With DFT (PBEsol), we obtain for S substituting for Co at the Σ9 (221)[1-10] symmetric tilt grain boundary in fluorite CoSi2 (0.79 solute atoms per nm²) (remark: not checked against measurements; the solute's site lies off the boundary plane) a segregation energy from the same sort of site in bulk CoSi2 (negative if bound) at the most stable site of -0.03 eV.